DFT results

1. reaction Al(CH3CH(CH2)CH3)(EtCp)* → Al(EtCp)* + CH3CH(CH2)CH3* on Al-terminated Ni2Al3(10-11): optB88-vdW//rev-vdW-DF2 (remark: the same calculation in rev-vdW-DF2 missed its lab check; an adsorbate's ring lies on the surface, and has nearly left its metal) activation energy (E$_a$) relative to the adsorbed reactant state 0.62 eV
2. reaction Ni(CH2CHCH2)(Cp)* → Ni(CH2CHCH2)* + (Cp)* on Al/Ni-terminated NiAl(110) precovered with 10.7 H per nm², slab cell with a surface area of 0.94 nm²: rev-vdW-DF2 (remark: this method missed its lab check on clean surfaces' barriers; a lower path may have been missed; DFT didn't follow the whole path) activation energy (E$_a$) relative to the adsorbed reactant state 0.88 eV, TS energy vs. gas-phase reactant 0.33 eV